## YbSn3 intermetallic, (111)-cut slab, around 11 angstroms thick, outermost tin swapped out for indium
r²SCAN results
work function: 3.7 eV

## VRh intermetallic (space group P4/mmm, No. 123), (1 1 0) facet, 9.5-Å-thick slab
HSE results
work function: 4.5 eV

## Ti4CuGa5 (space group P4/m), (110) surface, 8.8 Å film
HSE results
work function: 3.5 eV

## Mg2AuAg intermetallic (space group Fm-3m, No. 225), (1 1 0) facet, 9.2-Å-thick slab
r²SCAN results
work function: 4.1 eV